An ordered alloy formed by replacing 1 out of every 8 Ga atoms with Si in GaAs (gallium arsenide) (F-43m, no. 216) (neutral Ga7SiAs8 supercell, space group F-43m, uniaxial tension along [111], all other stress components relaxed) was studied in r2SCAN, where its strain perpendicular to both the pulling direction and [1-10] at 15% axial extension equals -2.1 %, its strain perpendicular to both the pulling direction and [1-10] at 17.5% axial extension equals -2.2 %, its strain perpendicular to both the pulling direction and [1-10] at 18.8% axial extension equals -2.2 % and its strain perpendicular to both the pulling direction and [1-10] at 20% axial extension equals -2.2 %.